r2SCAN+SOC + Boltzmann transport with a constant mean free path predicts that RhBi2 (P21/c) (r2SCAN structure, axes b < a < c) (remark: not checked against measurements; its Fermi surface is small, so slight doping could change this greatly) has an orbital contribution to the transverse MR ratio (3-axis avg., B·λ = 100 T·nm) of 5.1 %, an orbital contribution to the transverse MR ratio (3-axis avg., B·λ = 1000 T·nm) of 190 %, a longitudinal Lorentz-force magnetoresistance Δρ/ρ0 (three-axis mean, B × mean free path = 100 T nm) of 1.3 % and a longitudinal Lorentz-force magnetoresistance Δρ/ρ0 (three-axis mean, B × mean free path = 1000 T nm) of 17 %.
r2SCAN+rVV10 predicts that the reaction O-H* + MoO2Cl2 → O-MoO2Cl* + HCl at a full inhibitor layer of phenol (bound by phenol + OH* → C6H5O* + H2O; 3.6 per nm²), less one molecule per cell, on OH-terminated amorphous Al2O3 (7.2 OH nm⁻²) (1.11 nm² cell) (remark: one patch of a glass that a learned potential made; the slab has a lower form) has a QTAIM charge of the reacting O atom at the transition state of -1.29 e, a QTAIM charge of the reacting H atom at the transition state of 0.47 e, a QTAIM charge of the reacting Mo atom at the transition state of 2.60 e and a QTAIM charge of the reacting Cl atom at the transition state of -0.47 e.